Simulation summary

RPBE//rev-vdW-DF2 predicts that the reaction Mo(C6H6)(CO)3* + O* → Mo(cyclo[CCHCHCHCHCH])(CO)3* + OH* on Mo(110) precovered with 9.1 O per nm² (1.75 nm² surface supercell) (remark: the barrier may be far too high, as the path may not begin at the reactant's lowest pose) has an energy barrier measured from the isolated adsorbed reactants of 3.25 eV.
r²SCAN+rVV10//rev-vdW-DF2 gives the reaction Ru(cymene)(chd)* + O* → Ru(cyclo[CH2CHCHCHCHCH])(cymene)* + OH* on Ru(0001) precovered with 7.5 O per nm² (1.59 nm² cell, chd: 1,3-cyclohexadiene, cymene: p-cymene) (remark: the same calculation in rev-vdW-DF2 missed its lab check on clean surfaces' barriers; includes a transfer of charge that depends on the cell, and is probably overstated) an energy barrier measured from the isolated adsorbed reactants of 0.56 eV.